{"formula": "Zr2Pt2GeSn", "sg": "R3m", "xc": "WC", "CBM effective mass [mₑ]": 0.96}
{"formula": "CdZn3O4", "sg": "R-3m, No. 166", "xc": "r2SCAN", "CBM effective mass [mₑ]": 0.19}
{"formula": "SrPbMo2O8", "sg": "I-4", "xc": "vdW-DF-cx", "CBM effective mass [mₑ]": 1.60}
{"formula": "NbVO5", "sg": "Ama2, No. 40", "xc": "HSE06", "CBM effective mass [mₑ]": 0.78}
{"formula": "Al2NP", "sg": "R3m, No. 160", "xc": "HSE06", "CBM effective mass [mₑ]": 0.22}
{"formula": "K2Sn2PSb", "sg": "P3m1", "xc": "r2SCAN", "CBM effective mass [mₑ]": 0.24}
{"formula": "MnZn3Se4", "sg": "P-43m, No. 215", "xc": "v2-sregTM", "CBM effective mass [mₑ]": 0.15}
{"formula": "Cd4Mg3Se2Te5", "sg": "R3m, No. 160", "xc": "AM05", "CBM effective mass [mₑ]": 0.12}
{"formula": "LiAsN2", "sg": "I-42d, No. 122", "xc": "revTPSS", "CBM effective mass [mₑ]": 0.40}
{"formula": "MgAgAsO4", "sg": "Cmcm, No. 63", "xc": "PBEsol", "CBM effective mass [mₑ]": 0.32}
{"formula": "AgScS2", "sg": "P-4m2, No. 115", "xc": "vdW-DF", "CBM effective mass [mₑ]": 1.51}
{"formula": "SrLu2S4", "sg": "Fd-3m, No. 227", "xc": "SOGGA", "CBM effective mass [mₑ]": 0.47}
{"formula": "BaLaScHfO6", "sg": "R3, No. 146", "xc": "r2SCAN+D3(BJ)", "CBM effective mass [mₑ]": 0.77}
{"formula": "MgZn5S2Se2Te2", "sg": "P1, No. 1", "xc": "PBEsol", "CBM effective mass [mₑ]": 0.12}
{"formula": "Sc4GaN5", "sg": "R-3m", "xc": "r2SCAN", "CBM effective mass [mₑ]": 0.34}
{"formula": "ZnAsInS4", "sg": "Imma, No. 74", "xc": "r2SCAN", "remark": "doubtful", "CBM effective mass [mₑ]": 0.27}